compound, symmetry, experiment, functional, computed band-gap energy [eV]
Al₂O₃, "Pbcn, #60", Al2O3 (phase not stated): band gap 9.0 eV (bulk), r²SCAN, 6.56